Computed values

Zr2Co3Si4 [Cmce], (110) surface, 4.8 Å film; r2SCAN+rVV10; WF: 4.6 eV